bcc W Σ3(110) twist GB with N solute, solute coverage of 1.17 nm⁻² by DFT (PBEsol) (remark: the same calculation in r2SCAN missed its lab check) => E<sub>seg</sub> at the most stable site (reference: most stable site in bulk W, negative = bound) -1.67 eV